r2SCAN run on Ag2Ca5Ge (I4/mcm) finished: ΔHf = -0.39 eV per atom